r2SCAN+rVV10 gives rhombohedral Rb3Y3PuSe8 (R-3m) a formation enthalpy of -1.93 eV atom⁻¹.

DFT (r2SCAN) gives trigonal LaScPd2Si2 (P-3m1) a formation enthalpy of -1.01 eV atom⁻¹.

r2SCAN+rVV10 gives orthorhombic ordered Sr2.5Ca2.5Bi3 (Amm2) a formation enthalpy of -1.06 eV atom⁻¹.

r2SCAN+rVV10 gives monoclinic CsPu2Br6 (C2/m) a formation enthalpy of -1.95 eV atom⁻¹.